DFT results

When rhenium incorporated on the silicon sublattice (site 1 of 2) in α-Si3N4 [P31c] (substituted fraction x = 1/12) is calculated with r²SCAN, the ΔE_sub is 5.79 eV.
We ran r2SCAN+D3(BJ)-ATM on nitrogen incorporated on the oxygen sublattice (site 1 of 5) in NaBaScSi2O7 [P21/m] (substituted fraction x = 1/14) and found that its ΔE_sub is 5.02 eV.
We ran r²SCAN on zinc incorporated on the indium sublattice in InAl4BAs6 [P3m1] (substituted fraction x = 1/4) and found that its ΔE_sub is -0.15 eV.
When Ni substituting for Al in TaCo2Al [Fm-3m] (1 in 8) is calculated with MACE-MPA-0 (machine-learned potential), the ΔE_sub is 1.08 eV.
When zinc incorporated on the indium sublattice (next to 1 As and 3 Sb) in InAl2As2Sb [P3m1] (substituted fraction x = 1/8) is calculated with N12 (remark: doubtful: it includes the strain energy of another functional's geometry), the ΔE_sub is -0.53 eV.
When silver incorporated on the manganese sublattice in MnAl6 [Cmcm] (substituted fraction x = 1/6) is calculated with TPSS (remark: doubtful: it includes the strain energy of another functional's geometry), the ΔE_sub is 1.98 eV.
When Al substituting for Ti in alpha-Ti [P63/mmc] (1 in 36) is calculated with SevenNet-0 (machine-learned potential), the ΔE_sub is -1.42 eV.
We ran PET-MAD-S 1.6 (machine-learned potential) on niobium incorporated on the aluminum sublattice in A15 V3Al (substituted fraction x = 1/8) and found that its ΔE_sub is 1.25 eV.
We ran PET-OMat-S (machine-learned potential) on indium incorporated on the silicon sublattice in SrPdAuSi2 [I-4m2] (substituted fraction x = 1/10) and found that its ΔE_sub is 0.23 eV.
When Al substituting for In in Sc3Pd2In3 [P-62m] (1 in 9) is calculated with HSE06, the ΔE_sub is 0.12 eV.
We ran MACE-MPA-0 (machine-learned potential) on Mn substituting for Fe in Fe2Pd5 [P-1] (1 in 8) and found that its ΔE_sub is -0.37 eV.
We ran vdW-DF2 on copper incorporated on the aluminum sublattice in α-Al2O3 [R-3c] (substituted fraction x = 1/16) (remark: doubtful: it includes the strain energy of another functional's geometry) and found that its ΔE_sub is 7.48 eV.
We ran r2SCAN-L on Ga substituting for Ir in Cr3Ir [Pm-3n] (1 in 8) and found that its ΔE_sub is -0.05 eV.
We ran PET-OMat-S (machine-learned potential) on cobalt incorporated on the germanium sublattice in trigonal GeSb4Te7 (substituted fraction x = 1/4) (remark: doubtful: it includes the strain energy of another functional's geometry) and found that its ΔE_sub is 0.91 eV.
We ran r²SCAN on gold incorporated on the copper sublattice in SrCuGe [P213] (substituted fraction x = 1/8) and found that its ΔE_sub is -0.77 eV.
We ran HSE06 on hafnium incorporated on the lanthanum sublattice (next to 12 Ge) in La2IrGe3 [P6/mmm] (substituted fraction x = 1/8) and found that its ΔE_sub is 2.44 eV.